DFT results

Ag1 La1 Se3 Sn1 in P2$_{1}$/m, No. 11
functional: r²SCAN+rVV10
centroid of the occupied Sn 5s PDOS (E$_{VBM}$ = 0): -5.52 eV
tin 5p occupation number per atom: 1.7
selenium 4p occupation number per atom: 4.6
centroid of the occupied Se 4p PDOS (E$_{VBM}$ = 0): -2.62 eV